1. AlMe2Cl adsorbed on amorphous InGaZnO4 with 6.9 OH per nm², coverage 0.86 per nm², intact: r²SCAN+rVV10 (remark: one small patch, and a learned potential made the glass; the surface is metastable, as it has a lower form; a bond of the surface opens) shortest Cl-Zn bond length between adsorbate and surface 2.42 Å, shortest Al-O bond length between adsorbate and surface 1.82 Å, O-H(surf)···Cl hydrogen bond length (shortest, H···Cl) 2.38 Å, largest change in Al-Cl bond length on adsorption 0.187 Å, largest change in Al-C bond length on adsorption 0.030 Å